Calculated properties

Calculations on MgRh2Si in Cmcm with PET-OMat-S (machine-learned potential) yield an E$_{form}$ of -0.73 eV per atom.
Calculations on the (10-10) surface of NaTl2CrCl6 in P-3m1 (17.9 Å film) with HSE06 yield a net magnetic moment μ of 0.30 μB/atom.
Calculations on ScRuIn in P-62m with PBEsol yield a bulk modulus of 126 GPa.
With LDA, we obtain for a neutral Sn vacancy (site 1 of 3) in Sn3Ge2 in I-4m2 (30-atom cell, Sn-rich) (remark: doubtful: it includes the strain energy of another functional's geometry) a ΔE$_f$ of 2.60 eV.
Calculations on a neutral Ta vacancy (V$_{Ta}$) in TaWS$_2$Se$_2$ in No. 156 (periodic cell with 24 atoms) with r2SCAN+rVV10 yield a density of states within about 0.4 eV of the Fermi energy of 0.248 states/eV per atom.
Calculations on KTlCl$_4$ (001) in No. 88 (11.3 Å slab) with HSE12s yield a calculated direct gap E$_g$,dir of 4.184 eV.
Calculations on MgRuO$_4$ (001) in No. 14 (10.0 Å slab) with WC yield a work function Φ of 5.53 eV.
With r2SCAN, we obtain for Si-site Ga (Ga$_{Si}$) (site 2 of 2) in α-strontium metasilicate in No. 15 (1 in every 6 substituted) a net spin magnetic moment per cell of 1 μB and a largest local magnetic moment (spin contribution) of 0.263 μB.
With r2SCAN, we obtain for Ta$_4$C$_2$SbAs (11$\bar{2}$0) in No. 187 (8.3 Å slab) a density of states within about 0.2 eV of the Fermi energy of 0.535 states/eV per atom.
Calculations on S-site Bi (Bi$_{S}$) in K$_2$SCl$_6$ in No. 12 (1 in every 4 substituted) with LDA yield a net spin magnetic moment per cell of 0.928 μB and a largest local magnetic moment (spin contribution) of 0.119 μB.
With HSE06, we obtain for a neutral Mg-on-Cu antisite in MgYNiCu in F-43m (32-atom cell) a density of states within about 0.4 eV of the Fermi energy of 0.556 states/eV per atom.
Calculations on Cu-site Co (Co$_{Cu}$) in CsNpCuS$_3$ in No. 63 (1 in every 6 substituted) with PBEsol (remark: doubtful) yield a substitution energy E$_{sub}$ of 0.23 eV.